Simulation summary

TmCu₄Ag in F4̄3m | DFT-r2SCAN | bulk modulus 124 GPa
La₇PBr₁₂ in R3̄ | r²SCAN + SOC | valence spin splitting 0.00 meV | valence spin splitting coefficient α 0.00 eV Å | conduction spin splitting 0.00 meV | conduction spin splitting coefficient α 0.00 eV Å